DFT results

monoclinic Ag$_{3}$PtCa$_{4}$ in Pm; DFT-r2SCAN; N_3d(E$_{F}$) of Ca in states/(eV·Ca atom): 0.39; N_5d(E$_{F}$) of Pt in states/(eV·Pt atom): 0.12; N_4d(E$_{F}$) of Ag in states/(eV·Ag atom): 0.023
orthorhombic SnLa$_{5}$ in Cmmm; DFT-r2SCAN; shear modulus μ: 18.5 GPa; Young's modulus (Y): 46.9 GPa; transverse contraction ratio: 0.27; ρ$_{calc}$: 6.60 g/cm3; bulk modulus (K): 33.4 GPa; universal anisotropy factor A$_{U}$: 0.67
trigonal tin ditelluride in P-3m1; DFT-HSE06; theoretical band gap with SOC: 0.00 eV
orthorhombic SnAu$_{2}$BaSe$_{4}$ in I222; r2SCAN+rVV10; hull distance: 22 meV atom⁻¹; atomisation energy per atom: 3.82 eV per atom; ρ$_{calc}$: 6.96 g/cm3; heat of formation with spin-orbit effects included: -0.791 eV per atom
monoclinic H$_{2}$PoCl$_{6}$ in C2/c; r2SCAN+rVV10; V$_{zz}$(H): 2.40 ×10²¹ V/m²; H-site field-gradient asymmetry parameter: 0.01; unsigned quadrupole coupling constant (QCC) of H: 0.166 MHz; max. NQR freq. (H): 0.125 MHz; V$_{zz}$(Po): 16.2 ×10²¹ V/m²; Po-site field-gradient asymmetry parameter: 0.67
rhombohedral Sn$_{5}$Nb$_{6}$Er in R-3m; DFT-r2SCAN; average interband contribution to Im(ε) in the 800–2500 nm range: 40
tetragonal Zn$_{3}$MgSe$_{4}$ in I-42m; DFT-r2SCAN; V$_{zz}$(Mg): 0.009 ×10²¹ V/m²; Mg-site field-gradient asymmetry parameter: 0.00; unsigned quadrupole coupling constant (QCC) of Mg: 0.042 MHz; max. NQR freq. (Mg): 0.012 MHz; V$_{zz}$(Se): -8.76 ×10²¹ V/m²; Se-site field-gradient asymmetry parameter: 0.12
triclinic Fe$_{3}$Cr$_{2}$SbP$_{6}$O$_{24}$ in P1; DFT-HSE06; max. abs. magnetic moment per Fe atom (within atomic spheres): 4.06 μB; max. abs. magnetic moment per Cr atom (within atomic spheres): 3.24 μB